Computed values

Q: What does PBE0-D3(BJ) give for the gas-phase reaction AlH2(iPr) → AlH3 + propene?
A: The absolute wavenumber of the transition state's imaginary normal mode is 770 cm⁻¹, the breaking C-H bond length in the transition state is 1.704 Å, the breaking Al-C bond length in the transition state is 2.139 Å and the d(Al-H) of the forming bond in the transition state is 1.668 Å.

Q: What does PBE0-D3(BJ) give for the gas-phase reaction Si(CH3)3(OCH(CH2N(CH3)2)(CH3)) → CH3CHCHN(CH3)CH3 + Si(CH3)3(OH)?
A: The imaginary-mode wavenumber at the first-order saddle point, sign dropped is 1791 cm⁻¹, the C-H bond length in the transition state (breaking bond) is 1.312 Å, the C-O bond length in the transition state (breaking bond) is 2.024 Å and the O–H distance in the transition state, forming bond is 1.347 Å.

Q: What does PBE0-D3(BJ) give for the gas-phase reaction BH2F → BH + HF?
A: The absolute wavenumber of the transition state's imaginary normal mode is 373 cm⁻¹, the breaking B-H bond length in the transition state is 1.545 Å, the breaking B-F bond length in the transition state is 2.029 Å and the d(F-H) of the forming bond in the transition state is 1.021 Å.

Task: estimate the PBE0-D3(BJ) result for the gas-phase reaction TiHCl3 → TiCl2 + HCl.
Answer: absolute wavenumber of the transition state's imaginary normal mode 427 cm⁻¹, breaking Ti-H bond length in the transition state 2.401 Å, breaking Ti-Cl bond length in the transition state 2.495 Å and d(Cl-H) of the forming bond in the transition state 1.321 Å

Task: estimate the PBE0-D3(BJ) result for the gas-phase reaction HfCl3(NHMe) → HfHCl3 + HN=CH2.
Answer: absolute wavenumber of the transition state's imaginary normal mode 194 cm⁻¹, breaking C-H bond length in the transition state 2.098 Å, breaking Hf-N bond length in the transition state 2.311 Å and d(Hf-H) of the forming bond in the transition state 1.863 Å

Q: What does PBE0-D3(BJ) give for the gas-phase reaction MoCpH(CO)3 + NH3 → MoH(NH2)(CO)3 + CpH?
A: The absolute wavenumber of the transition state's imaginary normal mode is 564 cm⁻¹, the breaking N-H bond length in the transition state is 1.578 Å, the breaking Mo-C bond length in the transition state is 3.170 Å, the d(C-H) of the forming bond in the transition state is 1.203 Å and the d(Mo-N) of the forming bond in the transition state is 2.151 Å.

Q: What does PBE0-D3(BJ) give for the gas-phase reaction B(OEt)3 + H2O → B(OH)(OEt)2 + EtOH?
A: The absolute wavenumber of the transition state's imaginary normal mode is 1210 cm⁻¹, the breaking O-H bond length in the transition state is 1.214 Å, the breaking B-O bond length in the transition state is 1.572 Å, the d(O-H) of the forming bond in the transition state is 1.209 Å and the d(B-O) of the forming bond in the transition state is 1.612 Å.

Q: What does PBE0-D3(BJ) give for the gas-phase reaction SiH3Ph → SiH2 + C6H6?
A: The absolute wavenumber of the transition state's imaginary normal mode is 1028 cm⁻¹, the breaking Si-H bond length in the transition state is 1.556 Å, the breaking Si-C bond length in the transition state is 2.125 Å and the d(C-H) of the forming bond in the transition state is 1.386 Å.

Q: What does ωB97M-V give for the gas-phase reaction RuCpEt(CO)2 + NH3 → RuEt(NH2)(CO)2 + CpH?
A: The absolute wavenumber of the transition state's imaginary normal mode is 662 cm⁻¹, the breaking N-H bond length in the transition state is 1.567 Å, the breaking Ru-C bond length in the transition state is 3.178 Å, the d(C-H) of the forming bond in the transition state is 1.214 Å and the d(Ru-N) of the forming bond in the transition state is 2.104 Å.

Task: estimate the PBE0-D3(BJ) result for the gas-phase reaction ZrCl3(OMe) → ZrHCl3 + HCHO.
Answer: absolute wavenumber of the transition state's imaginary normal mode 297 cm⁻¹, breaking C-H bond length in the transition state 2.358 Å, breaking Zr-O bond length in the transition state 2.312 Å and d(Zr-H) of the forming bond in the transition state 1.864 Å

Q: What does PBE0-D3(BJ) give for the gas-phase reaction Ga(tBu)Cl2 → GaHCl2 + Me2C=CH2?
A: The absolute wavenumber of the transition state's imaginary normal mode is 904 cm⁻¹, the breaking C-H bond length in the transition state is 1.661 Å, the breaking Ga-C bond length in the transition state is 2.091 Å and the d(Ga-H) of the forming bond in the transition state is 1.668 Å.

Q: What does PBE0-D3(BJ) give for the gas-phase reaction Ge(NHMe)4 → GeH(NHMe)3 + HN=CH2?
A: The absolute wavenumber of the transition state's imaginary normal mode is 626 cm⁻¹, the breaking C-H bond length in the transition state is 1.896 Å, the breaking Ge-N bond length in the transition state is 2.111 Å and the d(Ge-H) of the forming bond in the transition state is 1.758 Å.